Calculated properties

Calculations on diffusion of interstitial P in Ti2N (P4_2/mnm, no. 136) (parallel to [001], the direction of highest diffusivity, in 1 bar PH3 + 1 bar H2, treated as a dilute solid solution with no compound phases, at equilibrium P replaces one N and pushes it off its site) with r2SCAN+rVV10 + harmonic transition-state theory on rescaled r2SCAN geometries and vibrations (remark: not checked against measurements; the lowest interstitial has a host atom off its site, which may take a high barrier to reach; in the undisturbed crystal it would dissolve less, bind to vacancies more strongly and perhaps move faster; one saddle of the network is mostly a move of host atoms, with an assumed prefactor; a lower path may have been missed; reaching this path from the most stable site may cost more; beyond the dilute limit, so only a formal value) yield a common logarithm of the permeability coefficient in atoms per metre per second at 800 °C of 17.1.
Calculations on wurtzite ZnO with Zr on 2.08% of the cation sites and compensating vacancies on 2.08% of the cation sites (stress-free, one quasi-random Zn46ZrO48 cell) with DFT-r2SCAN (remark: not checked against measurements) yield a static dielectric constant perpendicular to c at fixed strain of 8.95 and a static dielectric constant along c at fixed strain of 11.50.